Formula, Space group, System, Theory, Remark, Result
rhombohedral C7Ta4Zr3, #160, -1.5% (0001) biaxial strain, MACE-MPA-0 (machine-learned potential), -, total energy per atom referenced to zero strain 10.81 meV/atom; average in-plane stress (tensile positive) -9.826 GPa
monoclinic sulfur trioxide, #14, strained +4.5% in shear between [001] and [010], PET-OMat-S+D3(BJ) (machine-learned potential), -, total energy per atom referenced to zero strain 0.730 meV/atom; shear stress 0.309 GPa
tetragonal Al4Co3, #139, +1.5% (001) biaxial strain, rVV10, -, total energy per atom referenced to zero strain 3.263 meV/atom; average in-plane stress (tensile positive) 2.663 GPa
orthorhombic Ba4O8RuTi, #65, -1.5% [010] uniaxial strain, MACE-MPA-0 (machine-learned potential), -, total energy per atom referenced to zero strain 1.536 meV/atom; axial stress under uniaxial loading (tensile positive) -2.092 GPa
Fe2Co3Cu3, P-4m2, "+2% uniaxial strain along [110], other dimensions held", PET-OMat-S (machine-learned potential), -, total energy per atom referenced to zero strain 3.761 meV/atom; axial stress under uniaxial loading (tensile positive) 5.130 GPa
triclinic CuInSe3SnTe, #1, "uniaxial ε_[010] = +2.4%, ε_⊥ = 0", DFT-PBEsol, -, total energy per atom referenced to zero strain 1.981 meV/atom; axial stress under uniaxial loading (tensile positive) 1.130 GPa
InGa3BP5, R3m, "-2.25% biaxial strain in the (11-20) plane, other dimensions held", DFT-PBEsol, -, total energy per atom referenced to zero strain 14.33 meV/atom; average in-plane stress (tensile positive) -5.460 GPa
monoclinic CdMg2Se4Sn, #12, -1.5% (010) biaxial strain, DFT-PBEsol, -, total energy per atom referenced to zero strain 3.797 meV/atom; average in-plane stress (tensile positive) -1.776 GPa
cubic Pb7Se8Sn, #225, +1% (001) biaxial strain, rSCAN, -, total energy per atom referenced to zero strain 2.439 meV/atom; average in-plane stress (tensile positive) 1.351 GPa
orthorhombic Ir7Pt, #42, "uniaxial ε_[001] = +3%, ε_⊥ = 0", GFN1-xTB (tight binding), -, total energy per atom referenced to zero strain 13.27 meV/atom; axial stress under uniaxial loading (tensile positive) 7.805 GPa
monoclinic Ge4Hf3Pd4Zr, #8, +1% [100] uniaxial strain, PET-OMat-S (machine-learned potential), -, total energy per atom referenced to zero strain 0.729 meV/atom; axial stress under uniaxial loading (tensile positive) 1.341 GPa
cubic Au12CuZn3, #229, -1.2% (001) biaxial strain, DFT-PBEsol, -, total energy per atom referenced to zero strain 0.919 meV/atom; average in-plane stress (tensile positive) -0.821 GPa
CdZn5S6, R3, +3% uniaxial strain along [11-20], PET-OMat-S+D3(BJ) (machine-learned potential), -, total energy per atom referenced to zero strain 4.609 meV/atom; axial stress under uniaxial loading (tensile positive) 2.433 GPa
orthorhombic GeN4SiZr, #74, "+1% biaxial strain parallel to (001), zero out-of-plane strain", MACE-MPA-0 (machine-learned potential), -, total energy per atom referenced to zero strain 3.262 meV/atom; average in-plane stress (tensile positive) 4.649 GPa
monoclinic N2Se2Sr5, #12, "+3% biaxial strain parallel to (001), zero out-of-plane strain", MACE-MPA-0 (machine-learned potential), -, total energy per atom referenced to zero strain 15.38 meV/atom; average in-plane stress (tensile positive) 2.816 GPa
monoclinic NbO5Ta, #6, +2.4% (001) biaxial strain, PET-OMat-S (machine-learned potential), -, total energy per atom referenced to zero strain 21.39 meV/atom; average in-plane stress (tensile positive) 9.818 GPa
orthorhombic CdMnPdTi, #47, -1.5% (010) biaxial strain, PET-OMat-S (machine-learned potential), doubtful: it relaxed to a cell whose proportions differ from the given one's by over 8%, total energy per atom referenced to zero strain 3.811 meV/atom; average in-plane stress (tensile positive) -2.686 GPa
rhombohedral Cr9W4, #166, "-2.4% biaxial strain parallel to (0001), zero out-of-plane strain", MACE-MPA-0 (machine-learned potential), -, total energy per atom referenced to zero strain 24.31 meV/atom; average in-plane stress (tensile positive) -13.43 GPa
YTi2N3, I4/mmm, -1% biaxial strain in the (001) plane, PET-OMat-S (machine-learned potential), -, total energy per atom referenced to zero strain 3.377 meV/atom; average in-plane stress (tensile positive) -4.891 GPa
monoclinic Ag2Al5Cu3, #8, "-2.4% biaxial strain parallel to (100), zero out-of-plane strain", DFT-r2SCAN, doubtful, total energy per atom referenced to zero strain 15.74 meV/atom
rhombohedral CdMgSSe, #160, +1.5% [0001] uniaxial strain, MACE-MPA-0 (machine-learned potential), -, total energy per atom referenced to zero strain 1.162 meV/atom; axial stress under uniaxial loading (tensile positive) 0.937 GPa
tetragonal AgCuPS4, #82, +1.5% (001) biaxial strain, DFT-r2SCAN, -, total energy per atom referenced to zero strain 0.992 meV/atom; average in-plane stress (tensile positive) 0.518 GPa
orthorhombic dimolybdenum carbide, -, +1.5% (100) biaxial strain, MACE-MPA-0 (machine-learned potential), -, total energy per atom referenced to zero strain 6.687 meV/atom; average in-plane stress (tensile positive) 5.671 GPa
orthorhombic Ba2F12HfZr, #21, "+1.5% biaxial strain parallel to (100), zero out-of-plane strain", DFT-HSE06, doubtful: two programs disagree under PBEsol, total energy per atom referenced to zero strain 3.090 meV/atom